Simulation summary

Formula; Symmetry; System; Method; Result
Zn2Al5; #12; +1.5% (001) biaxial strain; DFT (PBE); "density of states within about 0.2 eV of the Fermi energy 0.377 states/eV per atom; average in-plane normal stress (+ tensile, − compressive) 1.767 GPa"
ZrTaAlC; #164; -; PET-OMat-S (machine-learned potential); enthalpy of formation -0.61 eV per atom